Calculated properties

Formula & System & Theory & Remark & Mean C-Ru bond length to the surface [Å] & Mean fragment charge (Bader) for the largest adsorbed piece of a molecule [e] & Supercell dipole moment change from the uninhibited surface, positive when the positive end points to the vacuum [e Å] \\
\hline
Ru (0001), bare & full inhibitor layer of 1-hexene (bound by BuCHCH2 → C6H11* + ½ H2), 4.4 molecules per nm² in a 1.57 nm² surface cell & r2SCAN+rVV10 & the full layer's count is a toss-up & 2.17 & -0.49 & 1.30 \\